At the DFT (r2SCAN) level, Te on the Br site in Cs$_2$TaBrI$_5$ (#107) (1/4 substitution) shows a D(E) averaged from about 0.4 eV below to about 0.4 eV above E$_F$ of 0.662 states/eV per atom.
According to r2SCAN+D3(BJ), Sb substituting for Sn in VSnS2Se2 (P-3m1) (1 in 4) has a D(E) averaged from about 0.4 eV below to about 0.4 eV above E$_F$ of 0.398 states/eV per atom, an electron spin polarization in an energy window around E$_F$ of 66.07 %, a total spin magnetic moment of the cell of 4.427 Bohr magnetons and a maximum local spin moment of 1.411 Bohr magnetons.
At the SCAN+rVV10 level, Ti$_4$AgGa$_3$ (#123) shows a D(E) averaged from about 0.4 eV below to about 0.4 eV above E$_F$ of 0.750 states/eV per atom.
At the DFT (r2SCAN) level, Au$_5$Ag$_4$In$_3$ (#8) (remark: doubtful) shows a D(E) averaged from about 0.4 eV below to about 0.4 eV above E$_F$ of 0.251 states/eV per atom.
According to DFT (r2SCAN), Se substituting for O (site 2 of 3) in Sr4Fe4O11 (Cmmm) (1 in 22) (remark: not the ground state) has a D(E) averaged from about 0.4 eV below to about 0.4 eV above E$_F$ of 0.194 states/eV per atom, an electron spin polarization in an energy window around E$_F$ of -41.70 %, a total spin magnetic moment of the cell of 35.01 Bohr magnetons and a maximum local spin moment of 3.833 Bohr magnetons.
According to SOGGA, Sn on the vanadium site (8-fold site) in V$_3$Mn$_4$Si (#166) (1/12 substitution) has a D(E) averaged from about 0.4 eV below to about 0.4 eV above E$_F$ of 0.637 states/eV per atom, an electron spin polarization in an energy window around E$_F$ of -37.34 %, a total spin magnetic moment of the cell of 4.986 Bohr magnetons and a maximum local spin moment of 0.820 Bohr magnetons.
According to OFR2, a neutral C interstitial in Zr4N3 (I4/mmm) (35-atom cell) has a D(E) averaged from about 0.4 eV below to about 0.4 eV above E$_F$ of 0.412 states/eV per atom.
At the DFT (r2SCAN) level, P on the Se site (4-fold site) in Chevrel-phase Mo$_6$BiSe$_8$ (1/16 substitution) (remark: doubtful: the cells may differ in a second way, such as a distortion that only some of them made, so their differences needn't come from the stated change) shows a D(E) averaged from about 0.4 eV below to about 0.4 eV above E$_F$ of 0.415 states/eV per atom.
According to DFT (r2SCAN), a neutral N vacancy in Sc2VInN (P4/mmm) (30-atom cell) has a D(E) averaged from about 0.4 eV below to about 0.4 eV above E$_F$ of 0.525 states/eV per atom, an electron spin polarization in an energy window around E$_F$ of 11.57 %, a total spin magnetic moment of the cell of 15.72 Bohr magnetons and a maximum local spin moment of 2.056 Bohr magnetons.
According to DFT (PBEsol), a neutral N vacancy (site 2 of 2) in Sc10Ge4N3 (I4/mmm) (34-atom cell) has a D(E) averaged from about 0.4 eV below to about 0.4 eV above E$_F$ of 0.679 states/eV per atom.
According to r2SCAN+SOC, Ti$_2$InN MAX phase has a D(E) averaged from about 0.4 eV below to about 0.4 eV above E$_F$ of 0.512 states/eV per atom.
According to hybrid DFT (HSE06), a neutral interstitial C atom in LaZnSi (#194) (supercell size: 36 atoms) has a D(E) averaged from about 0.4 eV below to about 0.4 eV above E$_F$ of 0.394 states/eV per atom.
At the hybrid DFT (HSE06) level, Cu on the Ni site in Hf$_4$NiSi (#124) (1/4 substitution) shows a D(E) averaged from about 0.4 eV below to about 0.4 eV above E$_F$ of 0.713 states/eV per atom.
At the DFT (r2SCAN) level, Ta on the Mo site (site 1 of 2) in Nb$_4$WMo$_3$ (#123) (1/12 substitution) shows a D(E) averaged from about 0.4 eV below to about 0.4 eV above E$_F$ of 0.739 states/eV per atom.
According to hybrid DFT (HSE06), a neutral W-on-Ti antisite in Ta3WTi2C6 (P-1) (24-atom cell) has a D(E) averaged from about 0.4 eV below to about 0.4 eV above E$_F$ of 0.246 states/eV per atom.
At the DFT (r2SCAN) level, P on the As site in Pd$_7$InSb$_2$As$_2$ (#12) (1/8 substitution) shows a D(E) averaged from about 0.4 eV below to about 0.4 eV above E$_F$ of 0.326 states/eV per atom.